We ran r2SCAN on r2SCAN+rVV10 geometries on a Hf atom (in Cl2HHfO; bonded to O and 2 Cl, and to 3 O of the surface) of the adsorbed product of the step O-HfCl3* + H2O → O-HfCl2(OH)* + HCl (earlier: HfCl4 binds at O-H and loses Cl as HCl) on a-Ta2O5 (4.7 OH/nm²) (surface coverage 0.79 nm⁻²) (remark: one small patch, and a learned potential made the glass; the surface is metastable, as it has a lower form; the product may have lower forms) and found that its atoms-in-molecules (AIM) charge on Hf in the ground state is 2.58 e, its Bader charge on core-ionised Hf, counting the hole's positive charge is 2.67 e and its number of electrons gained by the adsorbate on core-hole formation from Bader analysis, which overestimates the charge transfer is 0.39.
We ran PBE0-D3(BJ) on the gas-phase reaction SiH3N(C(CH3)(NCH(CH3)2))(CH(CH3)2) → HiPr-amd + SiH2 (HiPr-amd: N,N'-diisopropylacetamidine) (remark: the same calculation in ωB97M-V missed its lab check on main-group barriers; the saddle lies below the separated products) and found that its single-step activation enthalpy at 298 K is 127.1 kJ mol⁻¹ and its entropy of activation at 298 K and 1 bar for a single step is -9 J/(mol K).
We ran r2SCAN+rVV10 on rescaled r2SCAN geometries on one F atom captured by the Al monovacancy in purple plague [Fm-3m] (F 1-fold coordinated to Al, vacancy creation included, F from HF precursor giving off H2, Al removed to its elemental phase) (remark: not checked against measurements; it has a very soft mode at the vacancy, so its vibrations are rough) and found that its dissolution energy with r2SCAN zero-point correction is 1.88 eV.
When the reactant complex of the gas-phase reaction HF + Si(OH)3(Si(OH)3) → SiH(OH)3 + SiF(OH)3 (singlet; second reactant: a molecular model of an oxygen vacancy, which is an Si-Si bond; surface modeled: silica) is calculated with PBE0-D3(BJ)//ωB97X-D3(BJ) (remark: not checked against measurements), the enthalpy relative to the separated reactants at 298 K is -50.2 kJ mol⁻¹.
When gaseous OsO⁻ (quartet, anion of: osmium monoxide) is calculated with ωB97M-V//ωB97X-D3(BJ) (remark: the doublet is spin-contaminated, so the true gap may differ much), the electronic energy difference E(doublet) − E(quartet) is 0.47 eV.
When an isolated O⁰–Ar⁰ atom pair (lowest-energy state found, classical scattering from the repulsive branch, as a function of c.m. collision energy) is calculated with scalar-relativistic PBE0 (remark: not checked against measurements), the diffusion cross section at 100 eV is 2.04 Å², the diffusion cross section at 300 eV is 1.21 Å², the diffusion cross section at 1000 eV is 0.528 Å² and the diffusion cross section at 3000 eV is 0.209 Å².
We ran transition-state theory on r2SCAN+rVV10 on the reaction Zr(NMe2)4 → Zr(NMe2)3* + NMe2* (with further changes of bonds; Zr(NMe2)4 = tetrakis(dimethylamido)zirconium) on hydroxylated m-ZrO2(-111) slab carrying 4.5 bridging OH per nm² (1.33 nm² supercell, gas pressure 10 Pa) (remark: this method missed its lab check on sticking probabilities; a lower path may exist; includes a rearrangement of the surface; other bonds change too; with estimated vibrations) and found that its log10 of the net turnover frequency in s⁻¹ at 150 °C, neglecting competing reactions is -3.5, its log10 of the net turnover frequency in s⁻¹ at 250 °C, neglecting competing reactions is -0.2, its log10 of the net turnover frequency in s⁻¹ at 350 °C, neglecting competing reactions is 1.9 and its log10 of the net turnover frequency in s⁻¹ at 450 °C, neglecting competing reactions is 2.4.
We ran DFT-PBEsol on interstitial F at the Σ9 (221)[1-10] symmetric tilt grain boundary in CsCl-type RuAl (one solute atom per 0.80 nm²) (remark: not checked against measurements) and found that its change in Griffith work of interfacial separation per solute atom (Rice-Wang, negative if embrittling), solute at the energetically preferred site on either fracture surface is -2.53 eV.